{"compound": "La₂Ag₅Zn₅", "space_group": "Pmmm", "method": "r2SCAN meta-GGA", "g(EF) [per eV per atom]": 0.50}
{"compound": "Ba2CaAu3Sn4", "space_group": "P-4m2", "method": "r2SCAN meta-GGA", "g(EF) [per eV per atom]": 0.43}
{"compound": "NiAg3Al6", "space_group": "Pnnm", "method": "r2SCAN meta-GGA", "g(EF) [per eV per atom]": 0.23}
{"compound": "Hf5Nb", "space_group": "P-62m", "method": "r2SCAN meta-GGA", "g(EF) [per eV per atom]": 1.12}
{"compound": "Ru₂ZrGa", "space_group": "P4/mmm", "method": "r2SCAN meta-GGA", "g(EF) [per eV per atom]": 0.53}
{"compound": "Mg₂Cu₂Ge", "space_group": "C2/c", "method": "r2SCAN meta-GGA", "g(EF) [per eV per atom]": 0.25}
{"compound": "FrCuAm2S4", "space_group": "Cmcm", "method": "r2SCAN+rVV10", "g(EF) [per eV per atom]": 0.63}
{"compound": "Y8SiP3Te4", "space_group": "R-3m", "method": "r2SCAN+rVV10", "g(EF) [per eV per atom]": 0.34}
{"compound": "ordered SrPt₂Sn₀.₅Ge₁.₅", "space_group": "P4̄m2", "method": "r2SCAN meta-GGA", "g(EF) [per eV per atom]": 0.41}
{"compound": "MnCoRh6", "space_group": "P4/mmm", "method": "r2SCAN meta-GGA", "g(EF) [per eV per atom]": 1.07}
{"compound": "Sr₈IrAu₂", "space_group": "C2/m", "method": "r2SCAN+rVV10", "g(EF) [per eV per atom]": 0.69}
{"compound": "Pd₈Ga", "space_group": "I4/mmm", "method": "r2SCAN meta-GGA", "g(EF) [per eV per atom]": 0.78}
{"compound": "TiCu4Zn", "space_group": "Pmmm", "method": "r2SCAN meta-GGA", "g(EF) [per eV per atom]": 0.47}
{"compound": "Zr₂Pd₂P₃", "space_group": "C2/m", "method": "r2SCAN meta-GGA", "g(EF) [per eV per atom]": 0.26}
{"compound": "ScV2Fe9", "space_group": "R-3m", "method": "r2SCAN meta-GGA", "g(EF) [per eV per atom]": 0.57}
{"compound": "TiNiAs", "space_group": "Pnma", "method": "r2SCAN meta-GGA", "g(EF) [per eV per atom]": 0.65}
{"compound": "La₂AgZn₄Ga₃", "space_group": "P4̄m2", "method": "r2SCAN meta-GGA", "g(EF) [per eV per atom]": 0.36}
{"compound": "CsCoFe₂Cl₈", "space_group": "P1̄", "method": "r2SCAN+U+rVV10", "g(EF) [per eV per atom]": 0.64}
{"compound": "Pd₂PtSn₂", "space_group": "Cmc2₁", "method": "r2SCAN meta-GGA", "g(EF) [per eV per atom]": 0.34}
{"compound": "VCrC", "space_group": "P3m1", "method": "r2SCAN meta-GGA", "g(EF) [per eV per atom]": 0.54}
{"compound": "Cu2ZrTe2Se", "space_group": "C2/m", "method": "r2SCAN meta-GGA", "g(EF) [per eV per atom]": 0.025}
{"compound": "NpPu₂F₁₁", "space_group": "Ibam", "method": "r2SCAN+U", "g(EF) [per eV per atom]": 0.43}
{"compound": "La₃Rh₇Cu₂", "space_group": "R3̄m", "method": "r2SCAN meta-GGA", "g(EF) [per eV per atom]": 0.64}
{"compound": "CaMg₂Ga₆", "space_group": "Immm", "method": "r2SCAN meta-GGA", "g(EF) [per eV per atom]": 0.26}